Calculated properties

Calculations on ZrLaAs2 in R-3m with r²SCAN yield a shear elastic modulus of 56 GPa and an E-modulus of 141 GPa. Calculations on Re5NbTa4 in R-3m with r²SCAN yield a shear elastic modulus of 155 GPa and an E-modulus of 396 GPa. Calculations on WAl6 in Cmcm with r²SCAN yield a shear elastic modulus of 56 GPa and an E-modulus of 142 GPa. With r2SCAN+rVV10, we obtain for W3Mo2O15 in P21/m a shear elastic modulus of 56 GPa and an E-modulus of 133 GPa. With r²SCAN, we obtain for Zn2ThBaSi2 in P-3m1 a shear elastic modulus of 53 GPa and an E-modulus of 128 GPa. With r²SCAN, we obtain for SrBe2N2 in I4/mcm a shear elastic modulus of 75 GPa and an E-modulus of 184 GPa. Calculations on In3K2RbO6 in P-3m1 with r²SCAN yield a shear elastic modulus of 53 GPa and an E-modulus of 136 GPa. Calculations on Al2HgCu2Te5 in C222 with r2SCAN+rVV10 yield a shear elastic modulus of 23 GPa and an E-modulus of 60 GPa. With r²SCAN, we obtain for Zr4C3H2 in R-3m a shear elastic modulus of 147 GPa and an E-modulus of 355 GPa. With r²SCAN, we obtain for SrTa2O4 in Pmmn a shear elastic modulus of 85 GPa and an E-modulus of 219 GPa. Calculations on Os3WZr2 in R-3m with r²SCAN yield a shear elastic modulus of 82 GPa and an E-modulus of 224 GPa. Calculations on Al3OsTa2 in P63/mmc with r²SCAN yield a shear elastic modulus of 116 GPa and an E-modulus of 292 GPa. With r²SCAN, we obtain for Bi2Al2Ti8KN3 in P4/mmm a shear elastic modulus of 38 GPa and an E-modulus of 96 GPa. Calculations on Al2V4O13 in C2/m with r²SCAN yield a shear elastic modulus of 60 GPa and an E-modulus of 152 GPa. With r2SCAN+U, we obtain for W2HfMg3Li2O12 in R3 a shear elastic modulus of 85 GPa and an E-modulus of 212 GPa. With r2SCAN+U+rVV10, we obtain for V2TeO8 in P-3 a shear elastic modulus of 21 GPa and an E-modulus of 52 GPa. Calculations on Ba16CsO16 in Cmmm with GGA-PBEsol yield a shear elastic modulus of 12 GPa and an E-modulus of 31 GPa. With r²SCAN, we obtain for ZrAsP in P4/nmm a shear elastic modulus of 51 GPa and an E-modulus of 135 GPa. Calculations on Ni2CaSrB2N2 in P21/m with r2SCAN+rVV10 yield a shear elastic modulus of 72 GPa and an E-modulus of 182 GPa. Calculations on SnMgY in I4/mmm with r²SCAN yield a shear elastic modulus of 42 GPa and an E-modulus of 103 GPa. Calculations on V5S6 in C2/m with r²SCAN yield a shear elastic modulus of 60 GPa and an E-modulus of 147 GPa. With r²SCAN, we obtain for Be3Zn2Si5N10 in I-4 a shear elastic modulus of 157 GPa and an E-modulus of 382 GPa. Calculations on Pt2W2Ta in P4/mmm with r²SCAN yield a shear elastic modulus of 92 GPa and an E-modulus of 249 GPa. With r²SCAN, we obtain for TiLaN2 in Pmmn a shear elastic modulus of 86 GPa and an E-modulus of 221 GPa.